First-principles data

When Mg on In's site next to N on O's site in bixbyite In2O3 in Ia-3 (charge +2, C1 symmetry) is calculated with PBEsol at r²SCAN's lattice, the d(N–O) at the defect is 1.262 angstrom and the average Mg–O bond length over 3 bonds to the defect Mg is 2.018 angstrom.